| formula | space group | case | theory | volume [Å³/atom] |
|---|---|---|---|---|
| CsK2InBr4 | I4/mmm | pressurized to 2 GPa | PET-MAD-S 1.6+D3(BJ) (machine-learned potential) | 35.3 |